Simulation summary

ordered CdTe0.75Se0.25 [P-43m] was studied in PBE, where its density equals 5.528 g/cm³, its mean distance to the nearest neighbour equals 2.765 Å, its lattice constant a equals 6.493 Å, its mean distance from Te to its 4 nearest neighbours equals 2.844 Å and its mean distance from Se to its 4 nearest neighbours equals 2.718 Å.

A (100) film of LiAl3 (about 10 Å thick, with In for the outermost Al) was studied in LDA, where its density of states within about 0.2 eV of the Fermi level equals 0.370 states/eV per atom.

Within PET-OMat-S+D3(BJ) (machine-learned potential), the V(Mg)^{0} defect in MgCd2SeTe2 [P3m1] (24-atom cell, chemical potentials of the pure elements) is found to have a formation energy of 3.84 eV.

Within PBE+D3(BJ), the O(Cl) defect in ZrPCl [P3m1] ((0001)-oriented, in-plane biaxial strain of +2.4%, 1 of 9 sites doped) is found to have a substitution energy of -0.23 eV.

Within PET-OMAD-S (machine-learned potential), PbSnSTe [R3m] is found to have a bulk modulus of 46 GPa.

Within vdW-DF-cx, the (001) surface plane of FeCo2 [Cmcm] (4.1 Å thick film) is found to have a net magnetic moment of 1.98 μB/atom.

ZnGeAsP [I2_12_12_1] was studied in r2SCAN, where its volume equals 21.2 Å³/atom.

The (010) surface plane of ordered Ga0.75Al0.25N [Cm] (4.8 Å thick film) was studied in HSE06@PBE, where its electron affinity equals 3.82 eV.